Computed values

## O-site F dopant in low-density a-InGaZnO4 (4.75 g/cc), O site, defect-free cell: d(O–Ga) = 1.88 Å, d(O–Zn) = 2.01 Å, d(O–In) = 2.26, 2.45 Å
DFT-r2SCAN results
remark: a learned potential made the glass; not checked against measurements; one site in one model; one of its charges may have a lower form; includes a lasting rearrangement of the glass
transition level (-/+) below E_c: -0.40 eV

## self-trapped holes (a peroxide at charge +2) in amorphous In-Zn oxide (In:Zn = 5:1), on atoms within a few Å of an O site at the top of the valence band, originally bonded to In at 2.16 Å, In at 2.16 Å, In at 2.25 Å, In at 2.49 Å
DFT-HSE06 results
remark: a learned potential made the glass; not checked against measurements, and a related check on crystals missed; one site in one model
transition level (0/2+) below E_c: 1.09 eV
transition level (0/2+) above E_v: 0.93 eV

## interstitial O in amorphous In2O3, at a site where it rests at charge 0 as a peroxide ion, with O bonded to In at 2.12 Å, In at 2.20 Å, and O bonded to In at 2.17 Å, In at 2.21 Å
DD-PBE0 results
remark: a learned potential made the glass; not checked against measurements, and a related check on crystals missed; one site in one model; includes a lasting rearrangement of the glass
transition level (2-/0) below E_c: 0.96 eV
transition level (2-/0) above E_v: 1.71 eV

## F on O's site in amorphous In-Ga-Zn oxide (In:Ga:Zn = 1:3:2), at an O site originally bonded to Ga at 1.86 Å, Ga at 1.89 Å, In at 2.19 Å
HSE06 (relaxed in HSE06) results
remark: a learned potential made the glass; not checked against measurements; one site in one model; one of its charges may have a lower form; includes a lasting rearrangement of the glass
transition level (-/+) below E_c: -0.25 eV

## oxygen vacancy (V_O) in amorphous indium zinc oxide with In:Zn = 1:3, sample average
HSE06 (relaxed in HSE06) results
remark: a learned potential made the glass; not checked against measurements; the RPA puts such levels lower in energy; some of its traps are shallow in r2SCAN, and may ionise in a larger cell
+2/0 transition level depth below the conduction band edge, from the global-minimum site of each charge state: -0.37 eV

## H at an interstitial site in amorphous In-W oxide (In:W = 5:1 at. ratio), sample average
DD-PBE0 results
remark: a learned potential made the glass; not checked against measurements; single trapped electrons weren't searched, and may be lower in hybrids
E_c − E(+1/-1) between the ground-state sites of the two charge states (q = -1: hydride only): -0.32 eV
+1/-1 transition level depth below the conduction band edge, from the global-minimum site of each charge state: 0.10 eV